fourth transition state in the aqueous cleavage of the Si-N bond of Si(NH2)F2-N(SiH3)2 (a cluster model of silicon nitride) by HF with HCl, 3 further explicit waters, etchant at 1 mol/L, its parts already together, associative path; at this point: H transfer
functional: B3LYP-D4/C-PCM
d(Si–N) for the bond to the leaving group: 2.000 angstrom
abs(ν$_{imag}$): 350 cm^-1

wurtzite AlN, complex formed by a silicon substitutional on aluminum and an oxygen substitutional on nitrogen, charge 0, Cs symmetry, local vibrational mode: the 2nd highest of 2, mostly of atoms other than the defect's O and Si, in a phonon gap
functional: DFT-r2SCAN
squared amplitude of the normalised mass-weighted eigenvector on one N atom at a distance of 1.83 Å from the defect Si: 0.32
fraction of the mode's kinetic energy on a nearby N atom (larger contribution of 2 such atoms): 0.09
kinetic energy distribution (KED) fraction for the Si atom in the defect: 0.08
squared amplitude of the normalized mass-weighted eigenvector on a nearby N atom (smaller value of 2 such atoms): 0.07
squared amplitude of the normalised mass-weighted eigenvector on one N atom at a distance of 1.87 Å from the defect Si: 0.06
squared amplitude of the normalised mass-weighted eigenvector on one N atom at a distance of 1.86 Å from the defect Si: 0.04

single Zr atom adsorbed at the B step edge (triangular microfacet) of Cu(111)
functional: DFT-PBEsol
remark: the same calculation in r2SCAN+rVV10 missed its lab check on barriers; the adatom is metastable, as it's lower once it enters or rearranges the surface
hopping activation energy on the upper side of the step, on the terrace: 0.029 eV
hopping activation energy along the base of the step: 0.198 eV
E$_a$ for step descent by hopping (initial state at the upper step edge): 1.152 eV
additional step-edge barrier for hopping down, taken as descent saddle energy minus terrace saddle energy: 1.123 eV
energy barrier for an adatom at the upper step edge to descend by exchange with a step-edge atom: 0.041 eV
excess energy of the exchange-descent transition state over the terrace-diffusion transition state: 0.012 eV

InGaZnO$_4$ (P2/m), complex formed by a tungsten substitutional on indium and a nitrogen substitutional on oxygen, Ga and Zn ordered in rows, charge +1, spin 1/2, on the In site with 6 O at a mean 2.19 Å and the O site with 1 Ga and 3 In at a mean 2.15 Å, about Cs symmetry, nucleus: In with 6 O at 2.15 to 2.23 Å, 3.32 Å from the atom with the most spin, mean of 2 alike
functional: DFT-HSE06
remark: sensitive to the k-mesh
C$_Q$(¹¹⁵In): 180 MHz
asymmetry parameter of the electric-field-gradient (EFG) tensor: 0.50
Voronoi spin population of the atom: 0.021 electrons
s contribution to the site's PAW-sphere spin magnetisation: 0.019 electrons
site-projected net spin of p character (PAW sphere): 0.006 electrons
d-projected spin magnetization within the atom's PAW sphere: 0.001 electrons

amorphous Ga-Zn oxide (Ga:Zn = 1:1), O atom (neighbours Ga at 1.83 Å (which has 4 O), Ga at 1.84 Å (4 O), Ga at 1.93 Å (4 O); 3.35 Å from the defect) at an O vacancy holding one H (charge +1; as H on metal; the missing O was bonded to 1 Ga and 2 Zn; nearest metals Zn at 1.7 Å, Zn at 2.0 Å, Ga at 2.9 Å, Ga at 3.0 Å and Ga at 3.4 Å)
functional: HSE06 on r²SCAN geometries
remark: such values missed their lab check; a learned potential made the glass
¹⁷O C_Q: 4.45 MHz
EFG tensor asymmetry: 0.18

ScF$_3$(100) (6-fold coordinated site), reaction Sc* + 3 F* + SiBr4(g) → Sc vacancy + ScF2Br(g) + SiFBr3(g) at a top Sc atom (originally bonded to 6 F), 1.62 nm² surface cell
functional: RPBE//r²SCAN+rVV10
remark: r2SCAN+rVV10 missed its lab check on which materials etch; includes a rearrangement of the surface; the vacancy's form may be peculiar to r2SCAN+rVV10
ΔE$_{overall}$ per atom removed: 3.85 eV

an O vacancy near the interface of orthorhombic Hf0.5Zr0.5O2(100) on amorphous SiO2, 1.8 Å into the amorphous SiO2 from interface 1, total charge 0, reaction: Si-Si + HF → Si-F + H-Si
functional: RPBE
remark: one path at one site in one model; an end point may not be fully relaxed; may include a change elsewhere in the stack; the path dips below its end; the products have a lower arrangement; not checked against measurements
reverse energy barrier: 1.19 eV
energy of the final state relative to the initial state: 0.54 eV

gas-phase protolysis SiH(N(CH3)2)3 + HI → SiHI(N(CH3)2)2 + HN(CH3)2
functional: transition-state theory with Eckart tunneling on ωB97M-V//ωB97X-D3(BJ)
remark: this method missed its lab check on rates; overstated, as the saddle lies below the reactants
decadic logarithm of the fraction of reactive collisions in the infinite-pressure limit at 100 °C: -3.3
decadic logarithm of the fraction of reactive collisions in the infinite-pressure limit at 200 °C: -3.6
decadic logarithm of the fraction of reactive collisions in the infinite-pressure limit at 300 °C: -3.8
decadic logarithm of the fraction of reactive collisions in the infinite-pressure limit at 400 °C: -4.0